Computed values

gaseous Co(SiH3)(CO), name: carbonyl(silyl)cobalt
functional: ωB97M-V//ωB97X-D3(BJ)
remark: spin-contaminated
Co 3d weight in the excess-electron MO of the relaxed anion: 69 %
Co 4s weight in the excess-electron MO of the relaxed anion: 27 %
excess-electron orbital RMS radius (optimised anion): 1.3 Å

gaseous CoCp(N2), name: (cyclopentadienyl)(dinitrogen)cobalt
functional: ωB97M-V//ωB97X-D3(BJ)
remark: spin-contaminated
Co 3d weight in the excess-electron MO of the relaxed anion: 84 %
N 2p weight in the excess-electron MO of the relaxed anion: 10 %
excess-electron orbital RMS radius (optimised anion): 1.2 Å